Q: What does r2SCAN+U give for orthorhombic YCrO3?
A: The highest mode slope is 5.2 cm-1/GPa, the highest mode Gruneisen parameter is 1.53, the least Gruneisen parameter of modes from 50 cm-1 is 0.44 and the bulk modulus is 206 GPa.
When YCrO3 (Pnma) is measured, the bulk modulus is 208.4 GPa.

Q: What does r2SCAN meta-GGA give for MgScGaO4 in Imma (at 600 K)?
A: The lattice thermal conductivity (a) is 13 W/(m K), the lattice thermal conductivity (b) is 13 W/(m K) and the lattice thermal conductivity (c) is 12 W/(m K).

Q: What does r2SCAN meta-GGA give for ZnP4 in P4_12_12 (remark: has imaginary modes)?
A: The most imaginary phonon frequency is -26 cm-1 and the highest phonon frequency is 480 cm-1.

Task: estimate the r2SCAN+rVV10 result for Ca3PCl3 in Pm-3m.
Answer: energy above hull 0.0 meV/atom, cohesive energy 4.38 eV/atom and density 2.37 g/cm³

Q: What does r2SCAN+U give for ZnV3O7 in P-1 (at 300 K)?
A: The frequency below which heat is carried in 100 nm grains (50%) is 55 cm-1 and the frequency below which heat is carried in 100 nm grains (90%) is 251 cm-1.

Q: What does r2SCAN meta-GGA give for Na3BiO3 in I-43m?
A: The theoretical least direct gap with spin-orbit coupling is 3.31 eV.

Task: estimate the r2SCAN+rVV10 result for chalcopyrite CdGeAs2 (at 600 K).
Answer: cubic forces at classical thermal displacements percent of harmonic 26, four phonon percent of heat carrying phonons scattering 25 and tunnelling percent of conductivity 5

Task: estimate the r2SCAN meta-GGA result for MgCdO2 in Cm.
Answer: largest shear thickness coupling k2 17.2 %, largest clamped film e31f 1.00 C/m² and largest harvesting figure 13.1 GPa

Q: What does r2SCAN+rVV10 give for BaAgAsSe3 in C2/m (remark: has imaginary modes; without LO-TO splitting)?
A: The highest zone-center phonon is 273 cm-1.

Q: What does HSE06 hybrid DFT give for Tl2GeS3 in P-1?
A: The electronic permittivity is 6.53, the refractive index is 2.55, the birefringence is 0.238, the reflectance below the gap is 0.191 and the electronic polarisability is 24.5 Å³ per formula unit.

Q: What does r2SCAN+rVV10 give for TcCl4 in Pbca (at 300 K)?
A: The lattice thermal conductivity (a) is 1.8 W/(m K), the lattice thermal conductivity (b) is 0.59 W/(m K) and the lattice thermal conductivity (c) is 0.49 W/(m K).

Q: What does r2SCAN+U and HSE06 give for SrVO3 in P2_1/m?
A: The static dielectric constant is 13.6.